Computed values

According to r²SCAN, Cd4SnSe2Te3 (R3m) (on the lattice of Pb4SnSe2Te3) has a mean distance to the closest neighbouring atom of 2.796 Å and a Cd-site bond length averaged over the 6 nearest neighbours of 3.239 Å.